Simulation summary

At the r²SCAN level, BaZn2Bi2 in P-3m1 shows an E_form of -0.45 eV per atom.
According to HSEsol, Ti3Nb3Si4 in Amm2 has an average DOS within approximately ±0.4 eV of the Fermi level of 0.260 states/eV per atom.
At the r²SCAN level, RuNiSi in Pnma shows an a-axis length of 5.504 Å, a unit cell dimension b of 3.708 Å, a cell length c of 6.960 Å, a mass per unit volume of 8.785 g/cm3, a ⟨dNN⟩ of 2.322 Å and a closest atom–atom distance of 2.263 Å.
According to rigid-ion Morse (force field), Mg2ZrO4 in C2/m has a volume of 12.6 Å³ per atom.